Computed values

With HSE06, we obtain for freestanding monolayer 2H-MoTe2 with SH at the Te site (remark: the spin is unsure; may be a broken-symmetry spin state; such sites, shapes and spins missed their lab check) a net spin moment (charge -1) of 2 μB and a net spin moment (charge -2) of 3 μB. Calculations on tantalum on a copper site at a coherent twin boundary (CTB) on (111) in Cu in No. 225 with r2SCAN (remark: not checked against measurements) yield a segregation energy (on the site nearest the fault plane, negative if bound) of 0.052 eV and a segregation energy (on the lowest site near the fault, negative if bound) of -0.012 eV. With ωB97M-V/SMD//B3LYP-D4, we obtain for the aqueous cleavage of the Nb-N bond of NbO(OH)2-NHNbO(OH)2 (a cluster model of the oxidised surface of a nitride of Nb) by HF with H3O⁺ (3 further explicit waters, etchant at 1 mol/L, its parts already together, a path on which the metal first binds the new group) (remark: this method missed its lab check; includes the metal's uptake of water; the metal may hold too few waters; forms with a further bridge, which can be much lower, were left out) an electronic energy of the reactant complex relative to the separated reactants of -157.0 kJ/mol, an electronic energy of the first transition state relative to the separated reactants (Nb-F forms and H transfer) of -147.6 kJ/mol, an electronic energy of the intermediate relative to the separated reactants (with the bond whole and a new group other than water on the metal) of -219.6 kJ/mol, an electronic energy of the second transition state relative to the separated reactants (Nb-N breaks) of -159.5 kJ/mol and an electronic energy of the product complex relative to the separated reactants of -268.2 kJ/mol. With ωB97M-V/SMD//B3LYP-D4, we obtain for the breaking of the Si-N bond by F⁻(aq) in silicon nitride modeled as the cluster Si(OH)3-NH2 (no further explicit waters, etchant at 1 mol/L, associative path) (remark: this method missed its lab check; in ωB97M-V/SMD it lies below a neighboring minimum, so is no barrier from that side; with so few waters the separated reactants lie too high, so the etchant seems too reactive) a Gibbs energy of the second transition state relative to the separated reactants (Si-N breaks, 25 °C) of -23.5 kJ/mol. Calculations on a Li substitutional on Hf in monoclinic HfO2 (charge state -1) with r2SCAN (remark: such values missed their lab check) yield an initial-state O 1s binding-energy shift from the perfect crystal (one atom 2.6 Å from the defect's centre) of -0.77 eV, an initial-state O 1s binding-energy shift from the perfect crystal (one atom 3.5 Å from the defect's centre, the lower in value of 2 sorts there) of -0.21 eV, an initial-state O 1s binding-energy shift from the perfect crystal (one atom 3.5 Å from the defect's centre, the higher in value of 2 sorts there) of -0.14 eV and an initial-state O 1s binding-energy shift from the perfect crystal (mean over 2 atoms 3.6 Å from the defect's centre) of -0.29 eV. Calculations on S substituting for Si at the coincidence interface of Pnma NiSi(010) with two sheets of graphene (one solute atom per 1.13 nm², matched at 4:21 surface cells, rotated by 12.6°, graphene strained by 2.4% and 1%) with r2SCAN+rVV10 (remark: the same calculation in r2SCAN missed its lab check; an idealized interface, with no sites tried inside the graphene) yield a Rice-Wang change in the work of separation per solute atom (negative if embrittling) (solute on the NiSi fracture surface) of -0.17 eV and a change in the work of separation per area (solute on the NiSi fracture surface) of -0.02 J/m². With HSE06 ΔSCF on r2SCAN geometries, we obtain for an O atom (neighbours Ga at 1.86 Å (which has 4 O), Ga at 1.88 Å (4 O), Ga at 1.88 Å (4 O); 2.98 Å from the defect) at an O vacancy holding one H (charge +1; as H on metal; the missing O was bonded to 1 In, 1 Ga and 1 Zn; nearest metals Zn at 1.8 Å, In at 2.2 Å, Ga at 2.7 Å, Zn at 3.3 Å and Zn at 3.7 Å) in a-In–Ga–Zn–O with cation ratio In:Ga:Zn = 1:3:2 (remark: not checked against measurements; a learned potential made the glass; without the cell's charged background, about 0.2 eV higher per unit of positive charge) a core-level O 1s binding-energy shift (relative to its element's mean in the defect-free film) of 1.18 eV. Calculations on the reaction O-H* + benzaldehyde → O-(benzaldehyde·H)* on methylated amorphous SiO2 (a model of SiOCH), with 2.8 Si-CH3 and 1.4 OH per nm² (1.45 nm² cell, gas at 10 Pa) with transition-state theory on rev-vdW-DF2//r2SCAN+rVV10 (remark: this method missed its lab check on sticking probabilities; a lower, reacted state exists; one patch of a glass that a learned potential made; the product can fall back, so it assumes a further step that takes 1 s; the slab may have a lower form) yield a log10 of the net rate per site in s⁻¹, ignoring competing reactions (150 °C) of -10.6, a log10 of the net rate per site in s⁻¹, ignoring competing reactions (250 °C) of -10.9, a log10 of the net rate per site in s⁻¹, ignoring competing reactions (350 °C) of -11.4 and a log10 of the net rate per site in s⁻¹, ignoring competing reactions (450 °C) of -11.8.